Computed values

## K$_{2}$SiGeH$_{6}$ in #6
r²SCAN results
calculated smallest valence-to-conduction band gap at the same k-point: 2.708 eV